DFT results

CaGeO3 wollastonite (P-1), Pb substituting for Ge (site 3 of 3), 1 in 6
functional: r2SCAN meta-GGA
calculated widest gap near the Fermi level: 2.800 eV
calculated gap between filled and empty levels: 2.800 eV

triclinic AlIn5PSb5 (P1), neutral O in an interstitial position, 36-atom cell, chemical potentials of the pure elements
functional: r2SCAN+D3(BJ)
formation energy: -2.33 eV

pyrite-type O2Ru, Pt incorporated on the Ru sublattice, 1 of 8 replaced
functional: DFT-LDA
density of states within about 0.4 eV of the Fermi level: 0.501 states/eV per atom

Ba2Sr3Ga5Sn (P-6m2), As substituting for Sn, 1 in 4
functional: MACE-MPA-0 (machine-learned potential)
substitution energy: -0.43 eV

tetragonal MoPdTi2 (P4/mmm)
functional: optB86b-vdW
density of states within about 0.4 eV of the Fermi level: 0.769 states/eV per atom

hexagonal GaSiTi6 (P-6m2), neutral missing Ti atom (site 2 of 2), 24-atom host supercell
functional: r2SCAN meta-GGA
density of states within about 0.4 eV of the Fermi level: 0.970 states/eV per atom

orthorhombic Co2N(100) (Pnnm), 10.6 Å slab
functional: HSE06 hybrid DFT
density of states within about 0.2 eV of the Fermi level: 0.352 states/eV per atom

orthorhombic Al10CuMo4Ni (Pmmm), neutral missing Mo atom (site 2 of 3), 32-atom host supercell
functional: r2SCAN meta-GGA
mean outward shift of the defect site's first shell of neighbours: -0.061 Å
largest shift of a host atom: 0.157 Å

monoclinic GaInS2(100) (C2/c), 11.7 Å slab
functional: HISS
calculated smallest direct gap: 0.649 eV

AlB2-type B2Nb (P6/mmm), neutral H in an interstitial position, in the niobium-rich limit, using a cell of 24 atoms
functional: PET-MAD-S 1.6 (machine-learned potential)
formation energy: 1.88 eV

orthorhombic PtY2 (Pnma), Ag incorporated on the Pt sublattice, 1 of 8 replaced
functional: OFR2
density of states within about 0.4 eV of the Fermi level: 0.953 states/eV per atom

tetragonal CaSi3Zn4 (P4/mmm), neutral Zn-on-Si antisite (5-fold site), 32-atom host supercell
functional: GGA-PBEsol
density of states within about 0.4 eV of the Fermi level: 0.231 states/eV per atom

rhombohedral CoCu12Pt (R-3)
functional: EAM (force field)
remark: not the ground state
elastic constant C44: 48.59 GPa
highest zone-centre vibration of the computed cell: 288.0 cm⁻¹
energy of mixing from PtCu6 and CoCu6 in the R-3 structure: 4.809 meV/atom
Poisson's ratio (Hill average): 0.288
longitudinal speed of sound in a polycrystal: 4.271 km/s
transverse speed of sound in a polycrystal: 2.330 km/s

cubic AgBiCl6Fr2 (Fm-3m), Zn incorporated on the Bi sublattice, 1 of 4 replaced
functional: HSE06 hybrid DFT
remark: doubtful: it includes the strain energy of another functional's geometry
substitution energy: 1.37 eV

trigonal AlF6Fr2Li (P-3m1)
functional: DFT-LDA
calculated widest gap near the Fermi level: 6.273 eV
calculated gap between filled and empty levels: 6.273 eV

cubic PdScZn4 (F-43m), neutral missing Pd atom, 24-atom cell, chemical potentials of the pure elements
functional: GGA-PBEsol
remark: doubtful
formation energy: 2.17 eV